Simulation summary

Compound & Case & Functional & Remark & Result \\
\hline
otherwise H-covered Si(001)-2×1, with its top layer of Ge & reaction PHC(CH3)3* → PH2* + CH2C(CH3)2(g) (β-hydride elimination; the group's β H atom goes to the P atom that bore the alkyl) at the two atoms of one dimer (Ge-PHC(CH3)3 and Ge-H), 2.36 nm² cell & transition-state theory on RPBE//r2SCAN+rVV10 & not checked against measurements; a lower path may exist & log10 of the rate constant of crossing the barrier in s⁻¹ (400 °C) 0.1; log10 of the rate constant of crossing the barrier in s⁻¹ (600 °C) 3.4; log10 of the rate constant of crossing the barrier in s⁻¹ (800 °C) 5.5; log10 of the rate constant of crossing the barrier in s⁻¹ (1000 °C) 6.9 \\
otherwise hydrogen-terminated Si(001) 2x1 surface & reaction SiCl2(g) → SiCl2* (addition to dangling bonds; the Si atom bridges the two sites) at the two atoms of one dimer (bare Si and bare Si), surface supercell of 2.36 nm² & transition-state theory on HSE06-D3(BJ)//r2SCAN+rVV10 with a ωB97M-V cluster correction & r2SCAN+rVV10 missed its lab check on barriers; a lower path may exist & log10 of the rate constant of crossing the barrier in s⁻¹ (from the adsorbed state, 400 °C) 4.2; log10 of the rate constant of crossing the barrier in s⁻¹ (from the adsorbed state, 600 °C) 6.1; log10 of the rate constant of crossing the barrier in s⁻¹ (from the adsorbed state, 800 °C) 7.2; log10 of the rate constant of crossing the barrier in s⁻¹ (from the adsorbed state, 1000 °C) 8.0 \\
otherwise hydrogen-terminated Ge(001) 2x1 surface & reaction Si2H5* → SiH* + SiH4(g) (elimination from an adsorbed fragment; the group's SiH3 leaves with one of its own H atoms) at the two atoms of one dimer (Ge-Si2H5 and Ge-H), surface supercell of 2.56 nm² & transition-state theory on ωB97M-V//r2SCAN+rVV10 & not checked against measurements; the products lie above the transition state & log10 of the rate constant of crossing the barrier in s⁻¹ (from the start of the path, 300 °C) -2.0; log10 of the rate constant of crossing the barrier in s⁻¹ (from the start of the path, 400 °C) 0.3; log10 of the rate constant of crossing the barrier in s⁻¹ (from the start of the path, 500 °C) 2.0 \\
β-Si3N4(0001) with 6.0 NH2 and 6.0 NH per nm² & reaction N-H* + N-Hf(NMe2)3* → (N)2Hf(NMe2)2* + HNMe2 (later ligand exchange; following N-H* + Hf(NMe2)4 → N-Hf(NMe2)3* + HNMe2; the grafted Hf is bonded to one NH and one NH2 of the surface), 1.50 nm² cell & transition-state theory on HSE06-D3(BJ)//r2SCAN+rVV10 & r2SCAN+rVV10 missed its lab check on barriers; the products lie above the transition state & log10 of the rate constant of crossing the barrier in s⁻¹ (100 °C) 4.8; log10 of the rate constant of crossing the barrier in s⁻¹ (200 °C) 6.4; log10 of the rate constant of crossing the barrier in s⁻¹ (300 °C) 7.5; log10 of the rate constant of crossing the barrier in s⁻¹ (400 °C) 8.3 \\
α-cristobalite SiO2(101) with 4.9 single silanols per nm² & reaction O-MoCl4* + iPrOH → O-MoCl3(OiPr)* + HCl (co-reactant's ligand exchange; following O-H* + MoCl5 → O-MoCl4* + HCl; the grafted Mo is bonded to one O of the surface), 1.63 nm² cell & transition-state theory on rev-vdW-DF2//r2SCAN+rVV10 & r2SCAN+rVV10 missed its lab check on barriers; the products lie above the transition state & log10 of the rate constant of crossing the barrier in s⁻¹ (from the adsorbed state, 100 °C) 3.9; log10 of the rate constant of crossing the barrier in s⁻¹ (from the adsorbed state, 200 °C) 5.6; log10 of the rate constant of crossing the barrier in s⁻¹ (from the adsorbed state, 300 °C) 6.8; log10 of the rate constant of crossing the barrier in s⁻¹ (from the adsorbed state, 400 °C) 7.6 \\
clean Si(001)-2×1, with one Ga atom just under the site & reaction AsH3(g) → AsH2* + H* (dissociative adsorption) at the two atoms of one dimer (bare Si and bare Si), 2.36 nm² cell & transition-state theory on r2SCAN+rVV10 & this method missed its lab check on barriers; the adsorbed state is at another site & log10 of the rate constant of crossing the barrier in s⁻¹ (from the adsorbed state, 400 °C) 8.5; log10 of the rate constant of crossing the barrier in s⁻¹ (from the adsorbed state, 600 °C) 9.5; log10 of the rate constant of crossing the barrier in s⁻¹ (from the adsorbed state, 800 °C) 10.0; log10 of the rate constant of crossing the barrier in s⁻¹ (from the adsorbed state, 1000 °C) 10.5 \\
otherwise uncovered Si(001)-2×1 surface, one P atom buried just below the reacting site & reaction BH2* → BH* + H* (decomposition of an adsorbed fragment; the group's H moves to a surface Si atom that is three or more bonds from its site, and its B atom bonds to a surface Si atom that is two bonds from its site) at the two atoms of one dimer (Si-BH2 and Si-H), surface supercell of 2.36 nm² & transition-state theory on rev-vdW-DF2//r2SCAN+rVV10 & r2SCAN+rVV10 missed its lab check on barriers; its electronic state is in doubt; the surface rearranged as it relaxed & log10 of the rate constant of crossing the barrier in s⁻¹ (400 °C) 4.8; log10 of the rate constant of crossing the barrier in s⁻¹ (600 °C) 6.7; log10 of the rate constant of crossing the barrier in s⁻¹ (800 °C) 7.9; log10 of the rate constant of crossing the barrier in s⁻¹ (1000 °C) 8.7 \\
adsorbate-free AlN(10-10) & reaction Sc (adatom) + Al (top layer) → Sc (top layer) + Al (adatom) (an adatom's exchange into the top layer), surface supercell of 1.23 nm² & transition-state theory on rev-vdW-DF2//r2SCAN+rVV10 & not checked against measurements & log10 of the rate constant of crossing the barrier in s⁻¹ (1100 °C) 7.6; log10 of the rate constant of crossing the barrier in s⁻¹ (1350 °C) 8.5; log10 of the rate constant of crossing the barrier in s⁻¹ (1600 °C) 9.1 \\
hydroxylated cubic bixbyite In2O3(111) with 3.4 bridging OH groups per nm² & reaction OH* + aniline → NHPh* + H2O (surface group's replacement), surface supercell of 1.78 nm² & transition-state theory on HSE06-D3(BJ)//r2SCAN+rVV10 & not checked against measurements; a higher saddle may lie on the way; the product isn't quite the equation's; the products lie above the transition state & log10 of the rate constant of crossing the barrier in s⁻¹ (from the adsorbed state, 100 °C) 3.7; log10 of the rate constant of crossing the barrier in s⁻¹ (from the adsorbed state, 200 °C) 5.6; log10 of the rate constant of crossing the barrier in s⁻¹ (from the adsorbed state, 300 °C) 6.9; log10 of the rate constant of crossing the barrier in s⁻¹ (from the adsorbed state, 400 °C) 7.8 \\
Pt(111) with 8.4×10¹⁴ cm⁻² F adsorbed on the terrace & etch step *PtF4 + *F → PtF5(g) (the Pt is an adatom, and takes F from the terrace), cell area 1.07 nm² & transition-state theory on RPBE//r2SCAN+rVV10 & not checked against measurements; a higher saddle may lie on the way; its electronic state is in doubt; the products lie above the transition state & log10 of the rate constant of crossing the barrier in s⁻¹ (25 °C) 7.0; log10 of the rate constant of crossing the barrier in s⁻¹ (250 °C) 9.4; log10 of the rate constant of crossing the barrier in s⁻¹ (600 °C) 10.7 \\
hydroxylated m-ZrO2(001) with 7.5 bridging OH groups per nm² & reaction O-Hf(NEtMe)3* + H2O → O-Hf(NEtMe)2(OH)* + HNEtMe (co-reactant's ligand exchange; following O-H* + Hf(NEtMe)4 → O-Hf(NEtMe)3* + HNEtMe; the grafted Hf is bonded to two O and one OH of the surface), surface supercell of 1.07 nm² & transition-state theory on rev-vdW-DF2//r2SCAN+rVV10 & r2SCAN+rVV10 missed its lab check on barriers; a higher saddle may lie on the way; the barrier may be largely the molecule's release from another site & log10 of the rate constant of crossing the barrier in s⁻¹ (from the adsorbed state, 300 °C) 6.0; log10 of the rate constant of crossing the barrier in s⁻¹ (from the adsorbed state, 400 °C) 6.9 \\
(101)-oriented anatase TiO2 with a clean surface & reaction Hf(NMe2)4 → Hf(NMe2)3* + NMe2* (dissociative adsorption), surface supercell of 1.16 nm² & transition-state theory on HSE06-D3(BJ)//r2SCAN+rVV10 & r2SCAN+rVV10 missed its lab check on barriers; a higher saddle may lie on the way; a lower path may exist; crowded by its periodic images & log10 of the rate constant of crossing the barrier in s⁻¹ (from the adsorbed state, 100 °C) 2.1; log10 of the rate constant of crossing the barrier in s⁻¹ (from the adsorbed state, 200 °C) 4.4; log10 of the rate constant of crossing the barrier in s⁻¹ (from the adsorbed state, 300 °C) 5.9; log10 of the rate constant of crossing the barrier in s⁻¹ (from the adsorbed state, 400 °C) 6.9 \\
Si(001)-(2×1) with spectator H adatoms and a single C atom in the closest equivalent top-layer site without a direct bond to the reaction site & reaction Cl* + H* → HCl(g) (recombinative desorption) at the two atoms of one dimer (Si-Cl and Si-H), surface supercell of 2.36 nm² & transition-state theory on HSE06-D3(BJ)//r2SCAN+rVV10 with a ωB97M-V cluster correction & r2SCAN+rVV10 missed its lab check on barriers; the products lie above the transition state; the saddle may be that of another motion & log10 of the rate constant of crossing the barrier in s⁻¹ (400 °C) -7.3; log10 of the rate constant of crossing the barrier in s⁻¹ (600 °C) -2.5; log10 of the rate constant of crossing the barrier in s⁻¹ (800 °C) 0.6; log10 of the rate constant of crossing the barrier in s⁻¹ (1000 °C) 2.7 \\
adsorbate-free GaAs(110) & reaction Si (adatom) + Ga (top layer) → Si (top layer) + Ga (adatom) (an adatom's exchange into the top layer), surface supercell of 1.35 nm² & transition-state theory on r2SCAN+rVV10 & not checked against measurements & log10 of the rate constant of crossing the barrier in s⁻¹ (400 °C) 6.5; log10 of the rate constant of crossing the barrier in s⁻¹ (550 °C) 7.7; log10 of the rate constant of crossing the barrier in s⁻¹ (700 °C) 8.5 \\
W(110) with 8.0 F per nm² on its terrace & etch step *WOF2 + *F → WOF3(g) (the W is an adatom, and takes F from the terrace), 1.13 nm² cell & transition-state theory on rev-vdW-DF2//r2SCAN+rVV10 & not checked against measurements; a higher saddle may lie on the way; the products lie above the transition state; the saddle may be that of another motion & log10 of the rate constant of crossing the barrier in s⁻¹ (25 °C) 3.8; log10 of the rate constant of crossing the barrier in s⁻¹ (250 °C) 8.0; log10 of the rate constant of crossing the barrier in s⁻¹ (600 °C) 10.3 \\